Q: What does r²SCAN give for FeRh4Al3 (P4/mmm)?
A: The log moment slope with log volume is 0.42 and the hydrostatic bulk modulus is 215 GPa.

Q: What does r²SCAN give for Ti3V2Zn (P4/mmm)?
A: The log moment slope with log volume is 1.10 and the hydrostatic bulk modulus is 121 GPa.

Task: estimate the r²SCAN result for La3Al2Sn2 (Immm).
Answer: log moment slope with log volume -0.40 and hydrostatic bulk modulus 59.1 GPa

Task: estimate the r²SCAN result for Ti3NbFe4 (P4/mmm).
Answer: log moment slope with log volume 3.49 and hydrostatic bulk modulus 108 GPa